Relaxed structures from a DFT study of Mo on Si's site at the Si core of the 90° Shockley partial in SiC (F-43m)

They can include metastable forms and reference structures, such as a clean host or a free molecule. Learned potentials proposed many of the starting structures, and made any amorphous part.

The defect in the dipole's cell (C288MoSi287, net moment 2 μB), relaxed in r2SCAN:
576
Lattice="15.0888 -15.1411 0.0158 16.9147 15.1411 -0.0209 0 0 12.3218" pbc="T T T"
Si 17.458 -12.286 0.011
C 12.054 -10.415 0.01
Si 13.837 -9.779 0.009
C 8.439 -7.885 0.017
C 13.824 -7.884 0.006
Si 15.609 -7.254 0.006
C 15.646 -5.362 0.006
C 20.928 -5.383 0.006
Si 22.7 -4.787 0.023
Si 6.58 -4.705 0.007
Si 17.435 -4.734 0.003
C 22.755 -2.901 0.024
C 27.843 -2.916 0.007
C 17.545 -2.844 0.001
Si 2.863 -2.197 0.008
Si 14.059 -2.189 0
C 2.611 -0.309 0.03
C 14.317 -0.305 0.003
Si 0.807 0.321 0.003
Si 6.045 0.359 0.014
C 16.288 2.216 -0.002
C 27.269 2.158 0.005
Si 18.086 2.844 -0.006
Si 29.044 2.83 -0.007
Si 12.83 2.907 0
C 18.155 4.735 0.001
C 23.549 4.681 0.028
C 12.868 4.771 0.005
Si 25.351 5.329 0.004
Si 14.631 5.382 0.003
Si 19.95 5.353 0.005
C 9.339 7.242 -0.003
C 14.634 7.258 0.006
C 19.961 7.251 0.002
Si 11.102 7.853 0.019
Si 16.398 7.889 0
Si 21.748 7.882 0.006
C 11.08 9.715 0.047
C 16.358 9.775 -0.004
C 21.715 9.782 -0.006
Si 12.825 10.356 0.005
Si 18.121 10.409 -0.008
C 18.022 12.298 -0.016
Si 14.468 12.908 -0.018
Si 10.939 0.521 0.134
Si 23.546 2.755 0.065
Si 24.524 -2.324 0.17
C 25.058 -0.5 0.606
Si 8.828 0.487 1.151
C 26.591 -0.493 1.316
C 9.188 -2.811 1.437
C 13.052 -12.935 1.546
Si 14.814 -12.296 1.55
C 14.739 -10.407 1.548
C 20.032 -10.371 1.531
Si 16.506 -9.772 1.547
C 11.13 -7.886 1.547
C 16.492 -7.885 1.545
C 21.776 -7.885 1.538
Si 12.931 -7.255 1.548
Si 18.262 -7.252 1.544
C 12.97 -5.353 1.549
C 18.294 -5.37 1.544
C 7.513 -5.332 1.547
Si 20.068 -4.755 1.546
Si 9.318 -4.697 1.507
Si 14.775 -4.726 1.547
C 20.153 -2.87 1.54
C 14.891 -2.833 1.549
Si 16.707 -2.202 1.54
Mo 11.187 -2.126 1.519
C 22.176 -0.382 1.49
C 16.948 -0.315 1.527
Si 18.77 0.311 1.499
Si 30.172 0.312 1.511
C 3.26 2.227 1.533
C 18.966 2.199 1.529
C 8.455 2.305 1.463
C 13.672 2.251 1.542
Si 20.798 2.803 1.534
Si 4.984 2.9 1.516
Si 15.442 2.866 1.541
Si 10.201 2.952 1.525
C 15.503 4.748 1.543
C 20.845 4.706 1.543
C 26.244 4.666 1.539
C 10.219 4.799 1.538
Si 6.698 5.398 1.508
Si 11.989 5.384 1.545
Si 17.279 5.373 1.541
C 22.656 7.24 1.549
C 17.289 7.262 1.541
Si 13.746 7.875 1.547
Si 19.068 7.891 1.54
C 13.711 9.751 1.549
C 19.033 9.786 1.536
Si 15.459 10.396 1.536
Si 20.81 10.427 1.534
C 15.366 12.281 1.524
Si 17.104 12.93 1.523
C 16.885 14.821 1.518
Si 11.132 -9.804 1.552
Si 23.546 -7.294 1.55
Si 7.529 -7.249 1.559
C 23.542 -5.446 1.559
Si 25.291 -4.838 1.625
C 3.808 -2.817 1.555
Si 21.927 -2.273 1.554
Si 26.965 -2.329 1.555
Si 5.586 -2.15 1.565
C 5.33 -0.261 1.609
C 11.824 -0.157 1.602
Si 3.476 0.342 1.562
Si 13.557 0.37 1.563
Si 26.27 2.727 1.552
Si 22.65 5.322 1.567
C 11.987 7.246 1.557
C 25.263 -2.995 1.715
C 24.386 2.107 1.657
Si 23.923 0.232 1.869
C 9.123 -0.311 2.872
Si 8.536 -2.132 3.028
C 29.277 -0.336 3.011
Si 21.346 0.268 3.02
Si 27.402 0.265 2.963
Si 7.583 2.939 3.012
C 7.582 4.795 3.041
C 15.715 -12.927 3.088
Si 17.465 -12.287 3.091
C 12.051 -10.422 3.088
C 17.395 -10.403 3.086
Si 13.835 -9.783 3.087
Si 19.15 -9.763 3.08
C 8.439 -7.887 3.096
C 13.824 -7.888 3.087
C 19.132 -7.89 3.082
Si 15.608 -7.256 3.085
Si 20.896 -7.276 3.08
Si 10.235 -7.232 3.084
C 15.647 -5.365 3.085
C 20.905 -5.418 3.085
C 10.25 -5.302 3.068
Si 22.67 -4.846 3.092
Si 12.085 -4.706 3.088
Si 17.434 -4.735 3.084
Si 6.634 -4.649 3.095
C 22.678 -3.02 3.09
C 27.846 -2.903 3.102
C 17.542 -2.847 3.082
C 6.602 -2.677 3.104
Si 2.857 -2.199 3.09
Si 14.049 -2.18 3.096
Si 19.331 -2.224 3.078
C 2.621 -0.308 3.087
C 14.323 -0.299 3.117
C 19.553 -0.335 3.058
Si 0.82 0.323 3.07
Si 16.124 0.328 3.09
Si 10.89 0.376 3.102
C 16.295 2.217 3.079
C 21.662 2.156 3.097
C 27.244 2.164 3.065
C 5.827 2.344 3.067
C 11.016 2.264 3.069
Si 18.094 2.843 3.075
Si 29.033 2.819 3.06
Si 12.797 2.866 3.077
C 12.848 4.744 3.085
C 18.161 4.736 3.079
C 23.546 4.68 3.129
Si 25.352 5.326 3.087
Si 9.342 5.401 3.074
Si 14.621 5.368 3.083
Si 19.957 5.357 3.083
C 14.628 7.248 3.086
C 9.337 7.253 3.083
C 19.972 7.262 3.08
Si 11.106 7.848 3.103
Si 16.394 7.884 3.081
Si 21.765 7.9 3.085
C 11.089 9.7 3.13
C 16.355 9.771 3.077
C 21.748 9.824 3.076
Si 12.825 10.359 3.095
Si 18.118 10.406 3.074
C 18.018 12.295 3.065
Si 14.462 12.917 3.056
C 12.216 -2.812 3.167
Si 6.02 0.492 3.208
Si 23.535 2.756 3.186
Si 24.358 -2.348 3.267
C 23.847 -0.514 3.732
Si 8.126 0.495 4.241
C 22.309 -0.503 4.405
C 26.734 -0.38 4.548
C 8.444 2.31 4.546
C 13.038 -12.938 4.622
Si 14.809 -12.301 4.627
C 14.735 -10.41 4.628
C 20.031 -10.367 4.629
Si 11.15 -9.781 4.629
Si 16.504 -9.775 4.627
C 11.139 -7.873 4.623
C 16.489 -7.888 4.626
C 21.778 -7.884 4.62
Si 12.936 -7.252 4.627
Si 18.26 -7.256 4.622
Si 23.546 -7.284 4.638
Si 7.541 -7.234 4.636
C 12.974 -5.358 4.627
C 18.289 -5.377 4.624
C 23.544 -5.429 4.645
C 7.543 -5.303 4.632
Si 20.062 -4.768 4.623
Si 9.361 -4.665 4.623
Si 14.778 -4.728 4.625
C 20.14 -2.894 4.622
C 3.792 -2.834 4.627
C 14.902 -2.838 4.631
C 9.392 -2.738 4.616
Si 21.91 -2.329 4.612
Si 26.959 -2.272 4.632
Si 16.71 -2.203 4.625
Si 5.554 -2.149 4.634
C 16.952 -0.317 4.625
Si 3.419 0.335 4.644
Si 13.449 0.345 4.649
Si 18.752 0.315 4.605
Si 30.152 0.309 4.57
C 3.255 2.228 4.62
C 13.641 2.226 4.622
C 18.955 2.206 4.618
Si 15.428 2.85 4.618
Si 20.779 2.819 4.622
Si 26.34 2.807 4.638
Si 4.981 2.905 4.618
Si 10.195 2.912 4.604
C 15.494 4.737 4.622
C 20.841 4.72 4.628
C 26.28 4.711 4.622
C 10.214 4.775 4.612
Si 22.648 5.34 4.649
Si 6.7 5.396 4.592
Si 11.983 5.374 4.627
Si 17.275 5.366 4.62
C 11.985 7.239 4.639
C 17.287 7.256 4.62
C 22.662 7.258 4.63
Si 13.746 7.869 4.628
Si 19.066 7.885 4.62
C 13.713 9.743 4.628
C 19.03 9.779 4.614
Si 15.458 10.397 4.616
Si 20.806 10.42 4.615
C 15.365 12.286 4.602
Si 17.105 12.932 4.602
C 16.887 14.824 4.583
Si 25.3 -4.826 4.684
C 25.278 -2.975 4.74
Si 11.298 -2.144 4.671
C 5.166 -0.283 4.678
C 11.584 -0.259 4.702
C 24.559 2.141 4.741
Si 24.99 0.259 4.954
C 7.83 -0.287 5.957
Si 21.519 0.259 6.049
Si 8.314 -2.142 6.094
C 19.642 -0.339 6.104
C 29.36 -0.339 6.126
Si 27.567 0.264 6.081
C 21.694 2.158 6.139
C 5.875 2.254 6.143
Si 7.59 2.928 6.1
C 7.58 4.786 6.126
Si 9.343 5.39 6.149
C 18.023 12.298 6.147
Si 14.467 12.908 6.143
C 15.709 -12.927 6.169
Si 17.459 -12.286 6.171
C 12.055 -10.414 6.171
C 17.395 -10.399 6.167
Si 13.838 -9.78 6.17
Si 19.149 -9.745 6.161
C 8.442 -7.88 6.177
C 13.825 -7.885 6.168
C 19.138 -7.872 6.163
Si 15.609 -7.255 6.167
Si 20.907 -7.257 6.161
Si 10.241 -7.24 6.164
C 15.647 -5.364 6.167
C 20.929 -5.384 6.167
C 10.271 -5.327 6.151
Si 22.7 -4.787 6.183
Si 6.596 -4.695 6.172
Si 12.09 -4.714 6.164
Si 17.435 -4.735 6.165
C 22.755 -2.901 6.185
C 27.843 -2.916 6.168
C 6.517 -2.805 6.167
C 12.197 -2.821 6.175
C 17.547 -2.846 6.165
Si 2.865 -2.197 6.173
Si 14.04 -2.195 6.166
Si 19.344 -2.222 6.155
C 2.614 -0.309 6.191
C 14.301 -0.311 6.167
Si 0.809 0.321 6.163
Si 16.101 0.324 6.154
Si 6.053 0.36 6.174
C 16.282 2.213 6.16
C 27.269 2.158 6.166
C 11.074 2.352 6.156
Si 18.084 2.843 6.156
Si 23.546 2.757 6.227
Si 29.044 2.83 6.154
Si 12.827 2.902 6.162
C 18.154 4.734 6.162
C 23.55 4.683 6.19
C 12.868 4.767 6.167
Si 25.352 5.332 6.166
Si 14.63 5.38 6.164
Si 19.951 5.355 6.166
C 9.338 7.244 6.159
C 14.634 7.257 6.167
C 19.965 7.253 6.163
Si 11.102 7.853 6.181
Si 16.398 7.888 6.161
Si 21.754 7.887 6.168
C 11.08 9.715 6.208
C 16.359 9.775 6.157
C 21.726 9.789 6.157
Si 12.825 10.356 6.167
Si 18.122 10.409 6.154
Si 24.524 -2.324 6.331
Si 10.92 0.508 6.304
C 25.058 -0.5 6.767
Si 8.818 0.504 7.325
C 26.591 -0.493 7.477
C 9.407 -2.732 7.609
C 8.45 2.317 7.626
C 13.053 -12.935 7.707
Si 14.815 -12.296 7.71
C 14.74 -10.408 7.709
C 20.031 -10.369 7.69
Si 11.132 -9.803 7.713
Si 16.507 -9.773 7.707
C 11.13 -7.885 7.708
C 16.493 -7.886 7.706
C 21.776 -7.885 7.698
Si 12.931 -7.254 7.708
Si 18.263 -7.253 7.704
Si 23.545 -7.292 7.711
Si 7.544 -7.23 7.72
C 12.968 -5.353 7.708
C 18.295 -5.371 7.705
C 23.541 -5.445 7.72
C 7.547 -5.296 7.708
Si 20.069 -4.755 7.707
Si 9.366 -4.66 7.669
Si 14.774 -4.729 7.707
C 20.156 -2.871 7.701
C 3.818 -2.813 7.715
C 14.885 -2.836 7.71
Si 21.929 -2.273 7.715
Si 26.964 -2.329 7.716
Si 16.703 -2.204 7.701
Si 5.604 -2.146 7.728
Si 11.339 -2.147 7.69
C 22.177 -0.382 7.651
C 16.944 -0.317 7.688
Si 3.479 0.343 7.722
Si 13.506 0.331 7.721
Si 18.768 0.311 7.66
Si 30.172 0.312 7.671
C 3.261 2.228 7.693
C 13.651 2.222 7.703
C 18.965 2.2 7.69
Si 26.27 2.728 7.713
Si 20.798 2.805 7.695
Si 4.983 2.902 7.676
Si 15.428 2.851 7.702
Si 10.201 2.95 7.687
C 15.496 4.738 7.704
C 20.848 4.71 7.704
C 26.245 4.668 7.7
C 10.219 4.798 7.7
Si 22.655 5.329 7.728
Si 6.697 5.399 7.667
Si 11.989 5.383 7.706
Si 17.275 5.369 7.702
C 11.987 7.245 7.718
C 17.289 7.26 7.702
C 22.666 7.253 7.71
Si 13.746 7.874 7.708
Si 19.069 7.891 7.701
C 13.71 9.75 7.71
C 19.036 9.787 7.697
Si 15.458 10.396 7.697
Si 20.816 10.431 7.696
C 15.365 12.281 7.684
Si 17.102 12.93 7.683
C 16.885 14.821 7.678
Si 25.29 -4.838 7.786
C 5.335 -0.258 7.77
C 11.761 -0.295 7.753
C 24.387 2.108 7.818
C 25.263 -2.994 7.876
Si 23.924 0.232 8.03
C 9.096 -0.277 9.055
Si 27.402 0.265 9.124
C 15.715 -12.927 9.249
C 12.051 -10.422 9.249
C 17.396 -10.403 9.247
Si 13.836 -9.784 9.247
Si 19.15 -9.762 9.241
C 13.826 -7.891 9.245
C 19.133 -7.89 9.244
Si 15.609 -7.257 9.246
Si 20.896 -7.276 9.241
Si 10.236 -7.23 9.245
C 15.648 -5.367 9.245
C 20.905 -5.419 9.246
C 10.255 -5.301 9.233
Si 12.081 -4.705 9.247
Si 17.435 -4.736 9.244
C 12.167 -2.805 9.248
C 17.544 -2.849 9.24
Si 2.855 -2.199 9.245
Si 19.333 -2.224 9.238
Si 8.598 -2.103 9.181
C 2.62 -0.307 9.245
C 19.554 -0.336 9.217
C 29.277 -0.336 9.171
Si 0.82 0.323 9.23
Si 16.113 0.325 9.247
Si 21.346 0.268 9.179
C 11.016 2.242 9.221
C 16.289 2.213 9.239
C 27.244 2.164 9.225
C 5.822 2.349 9.228
Si 18.091 2.841 9.235
Si 29.033 2.819 9.221
Si 7.578 2.945 9.175
Si 12.792 2.857 9.238
C 12.846 4.737 9.245
C 18.16 4.736 9.239
C 7.58 4.8 9.203
Si 25.353 5.329 9.247
Si 9.341 5.402 9.233
Si 14.618 5.364 9.243
Si 19.957 5.358 9.243
C 14.627 7.245 9.246
C 9.336 7.255 9.243
C 19.975 7.264 9.241
Si 16.393 7.883 9.242
Si 21.769 7.905 9.246
C 16.355 9.77 9.237
C 21.758 9.829 9.236
Si 18.118 10.406 9.233
C 18.016 12.295 9.223
Si 14.462 12.917 9.216
Si 17.464 -12.287 9.252
C 8.441 -7.883 9.257
Si 22.67 -4.846 9.253
Si 6.648 -4.637 9.254
C 22.678 -3.02 9.251
C 27.846 -2.903 9.263
C 6.638 -2.669 9.251
Si 14.031 -2.189 9.252
C 14.305 -0.306 9.273
Si 10.869 0.353 9.254
C 21.662 2.157 9.257
Si 23.535 2.758 9.346
C 23.547 4.682 9.289
Si 11.105 7.849 9.263
C 11.089 9.7 9.29
Si 12.824 10.359 9.255
Si 24.358 -2.348 9.428
Si 6.012 0.499 9.374
C 23.848 -0.514 9.892
Si 8.105 0.507 10.41
C 22.309 -0.502 10.566
C 26.734 -0.38 10.709
Si 30.151 0.309 10.731
C 8.439 2.318 10.709
C 16.886 14.824 10.744
C 13.038 -12.938 10.783
Si 14.808 -12.301 10.788
C 14.735 -10.411 10.789
C 20.03 -10.366 10.791
Si 11.15 -9.782 10.79
Si 16.504 -9.775 10.788
C 11.14 -7.875 10.784
C 16.489 -7.888 10.787
C 21.778 -7.883 10.782
Si 12.937 -7.255 10.783
Si 18.26 -7.256 10.784
Si 23.546 -7.283 10.799
Si 7.541 -7.233 10.798
C 12.975 -5.363 10.776
C 18.289 -5.377 10.785
C 23.544 -5.429 10.806
C 7.544 -5.301 10.794
Si 20.062 -4.769 10.784
Si 25.3 -4.826 10.845
Si 9.361 -4.662 10.786
Si 14.778 -4.729 10.784
C 20.14 -2.894 10.782
C 3.787 -2.834 10.777
C 14.902 -2.839 10.78
C 9.393 -2.733 10.783
Si 21.91 -2.329 10.773
Si 26.959 -2.272 10.793
Si 16.71 -2.204 10.779
Si 5.548 -2.149 10.779
Si 11.298 -2.145 10.795
C 5.157 -0.284 10.839
C 16.951 -0.317 10.78
Si 3.414 0.335 10.805
Si 13.45 0.344 10.809
Si 18.751 0.315 10.763
C 3.253 2.228 10.782
C 13.64 2.226 10.783
C 18.954 2.205 10.777
Si 15.428 2.849 10.779
Si 20.779 2.819 10.782
Si 26.34 2.807 10.798
Si 4.978 2.907 10.78
Si 10.192 2.909 10.755
C 15.494 4.737 10.783
C 20.841 4.72 10.788
C 26.28 4.71 10.782
C 10.214 4.773 10.767
Si 22.648 5.34 10.81
Si 6.699 5.397 10.755
Si 11.983 5.374 10.786
Si 17.275 5.365 10.78
C 11.985 7.238 10.799
C 17.286 7.255 10.781
C 22.662 7.258 10.791
Si 13.745 7.869 10.788
Si 19.066 7.885 10.78
C 13.713 9.742 10.788
C 19.029 9.778 10.773
Si 15.458 10.397 10.776
Si 20.804 10.419 10.772
C 15.365 12.286 10.762
Si 17.104 12.931 10.761
C 25.278 -2.974 10.901
C 11.591 -0.262 10.853
C 24.559 2.141 10.902
Si 24.99 0.259 11.115
C 7.817 -0.29 12.119
Si 8.247 -2.157 12.237
Si 21.518 0.259 12.21
Si 27.567 0.264 12.242
C 15.708 -12.927 12.331
C 17.395 -10.398 12.329
Si 19.148 -9.745 12.324
C 19.137 -7.872 12.325
Si 20.907 -7.257 12.323
Si 10.239 -7.243 12.325
C 10.266 -5.329 12.314
Si 12.097 -4.729 12.321
C 6.472 -2.815 12.309
C 12.247 -2.847 12.258
Si 19.343 -2.221 12.314
C 19.641 -0.338 12.263
C 29.36 -0.339 12.287
Si 16.111 0.327 12.311
C 21.693 2.157 12.299
C 5.874 2.253 12.304
C 11.07 2.366 12.308
Si 7.59 2.928 12.263
C 7.58 4.785 12.289
Si 9.344 5.388 12.308
